Calculated properties

Compound & Space group & System & Functional & Remark & Result & experiment \\
\hline
orthorhombic TiGeO$_4$ & Cmmm & (0 1 0) facet, 12.9 Å slab & r2SCAN+rVV10 & doubtful: it includes the strain energy of another functional's geometry & surface formation energy 1.33 J/m² & - \\
reidite (zirconium silicate) & - & (0 0 1) facet, 13.1 Å slab & r2SCAN meta-GGA & - & theoretical minimum direct energy gap 4.658 eV & - \\
monoclinic ordered Sb$_2$Se$_{1.5}$Te$_{1.5}$ & C2/m & two-dimensional structure, 1L nanosheet & SCAN & doubtful: it includes the strain energy of another functional's geometry & formation energy from the elements -0.14 eV atom⁻¹ & - \\
orthorhombic tantalum pentoxide & Pmmn & (0 1 0) facet, 13.0 Å slab & DFT (PBE) & - & IP 5.57 eV & - \\
orthorhombic ordered Mg$_{0.25}$Cd$_{0.25}$Zn$_{0.5}$O & Amm2 & - & PBEsol+D3 & - & theoretical VBM–CBM gap 0.67 eV & - \\
monoclinic TaWMo$_3$ & Cm & - & PET-OMat-S (machine-learned potential) & - & formation energy from the elements -0.07 eV atom⁻¹ & - \\
t-zirconia & - & (1 0 0) facet, 5.4 Å slab & HSE06@PBE & - & theoretical VBM–CBM gap 4.41 eV & bulk ZrO2 (tetragonal, P42/nmc): band gap 5.8 eV \\
monoclinic ordered WS$_{0.25}$Se$_{1.75}$ & Pm & phosphorus replacing selenium (site 2 of 7), 1 out of 14 & PET-OMat-S (machine-learned potential) & doubtful: it includes the strain energy of another functional's geometry & substitutional energy 0.93 eV & - \\
monoclinic SnPbSi$_4$Ge$_6$ & C2 & - & PET-OMat-S (machine-learned potential) & - & cell volume per atom 24.9 A^3/atom & - \\
Ge3PbSSe2Te & #6 & - & GLLB-SC & - & effective mass of electrons 0.36 m_e & - \\
NbMoS4 & P-6m2 & As substituting for S (next to 3 Nb), 1 in 16 & PBE+D3(BJ) & - & cell length a 3.215 Å; c-axis lattice parameter 12.05 Å; average bond length at the dopant site (3 nearest neighbors) 2.642 Å; change in cell volume per atom 0.198 % & - \\
GaAl5N6 & P3m1 & neutral Al-on-Ga antisite, 48-atom cell, from the pure elements & WC & doubtful: it includes the strain energy of another functional's geometry & defect formation enthalpy ΔH$_f$ -2.03 eV & - \\